First-principles data

SrAg2AlS4 (space group I222) was studied in r2SCAN meta-GGA, where its spectral width of the indefinite-permittivity range equals 0.00 eV and its average interband dielectric loss factor ε″ over the 800–2500 nm band equals 5.6.

Within r2SCAN meta-GGA, Li4TaNb3O12 (space group R3) is found to have an in-plane (ab) electron effective mass of 2.9 m0 and an electron effective mass along the c axis of 1.5 m0.

Within r2SCAN meta-GGA, MgNi3Al9 (space group C2/m) is found to have a worst-axis ρ_0λ of 19.9 ×10⁻¹⁶ Ω m².

Sr2Ni3AgAs4 (space group P-4m2) was studied in r2SCAN meta-GGA, where its formation enthalpy equals -0.65 eV atom⁻¹.

BaAgAsS3 (space group C2/m) was studied in r²SCAN+rVV10, where its atomic volume equals 24.9 Å³ per atom.

Within r2SCAN meta-GGA, SrCuOSe (space group P63mc) is found to have an unscreened plasma frequency of 2.66 eV, a root mean square (RMS) electron velocity on the Fermi surface of 2.87 ×10⁵ m/s, a ρ_0λ product of 21.1 ×10⁻¹⁶ Ω m², a min. plasma freq. of 0.98 eV, a Drude plasma energy (maximum over directions) of 3.18 eV and a ρ × λ (best axis) of 14.8 ×10⁻¹⁶ Ω m².

Sr3Ca4Zn (space group P4/mmm) was studied in r2SCAN meta-GGA, where its net magnetic moment μ equals 0.07 Bohr magnetons per atom.

CuMn2(PO4)2 (space group P-1) was studied in r²SCAN+U, where its effective mass of holes at an angle of 22° to [101] equals 1.3 m0, its effective mass of holes at an angle of 26° to [1−10] equals 3.1 m0 and its effective mass of holes at an angle of 21° to [110] equals 17 m0.

Sc2ZnAs (space group Amm2) was studied in r2SCAN meta-GGA, where its Fermi-level DOS projected onto Sc 3d orbitals (per eV per Sc atom) equals 1.01, its Fermi-level DOS projected onto Zn 3d orbitals (per eV per Zn atom) equals 0.018, its Fermi-level DOS projected onto As 4s orbitals (per eV per As atom) equals 0.004 and its Fermi-level DOS projected onto As 4p orbitals (per eV per As atom) equals 0.054.

Sr2Pd3ZnAl4 (space group P-4m2) was studied in r2SCAN meta-GGA, where its occupation n_4d per Pd atom equals 9.4, its barycentre of the filled part of the Pd 4d band referenced to the Fermi energy equals -3.58 eV, its occupation n_3d per Zn atom equals 9.9, its barycentre of the filled part of the Zn 3d band referenced to the Fermi energy equals -7.59 eV, its occupation n_3p per Al atom equals 2.4 and its barycentre of the filled part of the Al 3p band referenced to the Fermi energy equals -2.56 eV.

Within r2SCAN meta-GGA, ScHfSnC (space group P63mc) is found to have an interband contribution to ε_2 at 3 eV of 11 and an interband contribution to ε_2 at 5 eV of 9.7.

Ba2CaRuO6 (space group Fm-3m) was studied in r2SCAN meta-GGA, where its highest ν_NQR(O) equals 0.685 MHz.

Within r²SCAN+rVV10, Rb6GeBr8 (space group R-3) is found to have a formation enthalpy of -1.69 eV atom⁻¹.

Ag3Hg2In3Te8 (space group P-4) was studied in r²SCAN+rVV10 shifted to the HSE06 gap, where its computed onset–gap separation (E_onset − E_gap) equals 0.08 eV, its photon energy hν at the 10 per micron onset of direct absorption equals 1.90 eV, its direct optical absorption coefficient α at λ = 589 nm equals 17 per μm and its ideal PCE at 0.5 μm absorber thickness (direct transitions only) equals 21.6 %.

SrFeF5 (space group C2/c) was studied in r²SCAN+U, where its net magnetic moment μ equals 0.00 Bohr magnetons per atom.

SrIrGa (space group P-6m2) was studied in r2SCAN meta-GGA, where its shortest Ir–Ga bond length equals 2.44 angstrom and its shortest Sr–Ir bond length equals 3.35 angstrom.